Computed values

Compound	Case	Functional	Remark	Result
bare Ti(0001) substrate	ordered monolayer of the amine C6H7N (R-NH2 → RNH2*, R = phenyl), 2-molecule cell, 3.85 molecules/nm²	rev-vdW-DF2	r2SCAN+rVV10's magnetism here may be an artefact; not every molecule is bonded to the surface; a ring has leant over, and binds through its carbons; without spin, though the layer may be magnetic	average number of molecule–surface bonds 10 per molecule; mean molecule–substrate carbon–titanium bond distance 2.36 Å; mean molecule–substrate nitrogen–titanium bond distance 2.47 Å
4H-SiC(0001), with one OH on each top Si atom	ordered monolayer of the aminosilane C6H17NSi (O-H* + R-SiMe2(NMe2) → O-SiMe2R* + HNMe2, R = ethyl), 2.04 molecules per nm², 1 per cell	rev-vdW-DF2	on the hexagonally stacked one of this polytype's two terraces	average number of molecule–surface bonds 1 per molecule; adsorbate–surface Si–O bond length 1.68 Å
bare La2O3(0001) in its hexagonal polymorph	ordered monolayer of the carboxylic acid C7H6O2 (R-COOH → RCOO* + H*, R = phenyl, H* on a surface anion), 2-molecule cell, 4.99 molecules/nm²	rev-vdW-DF2	includes a rearrangement of the surface	average number of molecule–surface bonds 4 per molecule; mean molecule–substrate oxygen–lanthanum bond distance 2.71 Å
bare tetragonal SrTiO3(001), TiO2-ended	ordered monolayer of the thiol C6H6S (R-SH → RS* + H*, R = phenyl, H* on a surface anion), 1-molecule cell, 3.3 molecules/nm²	rev-vdW-DF2	-	average number of molecule–surface bonds 2 per molecule; adsorbate–surface S–Ti bond length 2.40 Å; adsorbate–surface C–Ti bond length 2.85 Å
bare Cu(100)	ordered monolayer of the sulfonic acid C6H6O3S (R-SO3H → RSO3* + ½ H2, R = phenyl), 4.51 molecules per nm², 2 per cell	rev-vdW-DF2	-	average number of molecule–surface bonds 3 per molecule; mean molecule–substrate oxygen–copper bond distance 2.13 Å
Si(100)-(2×1), with one H on each dimer atom	ordered monolayer of the alkene C9H10 (Si-H* + R-CH=CH2 → Si-CH2CH2R*, R = benzyl), 3.38 molecules per nm², 2 per cell	rev-vdW-DF2	-	average number of molecule–surface bonds 1 per molecule; mean molecule–substrate carbon–silicon bond distance 1.91 Å
bare MgO(100)	ordered monolayer of the phosphonic acid C6H7O3P (R-PO(OH)2 → RPO3H* + H*, R = phenyl, H* on a surface anion), 3.25 molecules per nm², 2 per cell	rev-vdW-DF2	-	average number of molecule–surface bonds 2 per molecule; mean molecule–substrate oxygen–magnesium bond distance 2.05 Å
bare NiAl(110)	ordered monolayer of the phosphonic acid C2H7O3P (R-PO(OH)2 → RPO3H* + ½ H2, R = ethyl), 4.33 molecules per nm², 1 per cell	rev-vdW-DF2	-	average number of molecule–surface bonds 2 per molecule; mean molecule–substrate oxygen–aluminum bond distance 1.90 Å